{"formula": "Ni(acac)2 adsorbed on bare NiSi(010), in the setting Pnma, whose b is the shortest axis", "case": "coverage 0.44 per nm², intact", "xc": "rev-vdW-DF2", "remark": "the thin slab distorts; the surface is metastable, as it has a lower form", "shortest adsorbate–surface O–Si distance [Å]": 1.74}